Computed values

Compound & Space group & Functional & ΔH_f [eV/atom] \\
\hline
Hf2CrN3 & No. 139 & DFT (PBE) & -1.3 \\
Cs4DyV3S9 & No. 146 & DFT (PBE) & -1.4 \\
CsAs4F13 & No. 82 & r2SCAN meta-GGA & -2.4 \\
PbSrTi2O6 & No. 99 & DFT (PBEsol) & -2.8 \\
TaTi2C3 & No. 164 & PET-MAD-S 1.6 (machine-learned potential) & -1.0 \\
HfNbO4 & No. 166 & SevenNet-l3i5 (machine-learned potential) & -2.8 \\
Pb2ZrTiO6 & No. 25 & DFT (PBEsol) & -2.5 \\
PdPtGeSi & No. 31 & PET-OMat-S (machine-learned potential) & -0.5 \\